Computed values

When the reaction MoO2Cl2(g) + 2/3 NH3(g) → Mo(s) + 1/3 N2(g) + O2(g) + 2 HCl(g) is calculated with RPBE//rev-vdW-DF2 (remark: this method missed its lab check, putting depositions too far uphill), the reaction energy without zero-point or thermal corrections is 6.00 eV, the free energy of reaction, ΔG_r, at 200 °C and a partial pressure of 1 bar for each gas is 4.78 eV, the free energy of reaction, ΔG_r, at 300 °C and a partial pressure of 1 bar for each gas is 4.57 eV and the free energy of reaction, ΔG_r, at 400 °C and a partial pressure of 1 bar for each gas is 4.36 eV.